First-principles data

Ag2HgSiSTe3 [Cm] | r²SCAN | mean distance between the mercury site and the 4 closest atoms: 2.959 Å